formula; case; functional; result
GaN (10-10) (clean surface, in-plane strain −3.0%); "reaction Ga(CH3)3(g) → Ga(CH3)2* + CH3* (dissociative adsorption; Ga(CH3)2 goes to the N atom and CH3 to the Ga atom) at two bonded surface atoms (bare Ga and bare N), 1.24 nm² cell"; r2SCAN+rVV10; "formed Ga-N bond length in the final state (FS) 1.90 Å; formed C-Ga bond length in the final state (FS) 1.97 Å"
beta-Si3N4 (0001) surface, 6.0 NH2/nm² + 6.0 NH/nm²; reaction N-H* + GaEt3 → N-GaEt2* + C2H6 (first ligand exchange), 1.50 nm² cell; r2SCAN+rVV10; formed Ga-N bond length in the final state (FS) 1.83 Å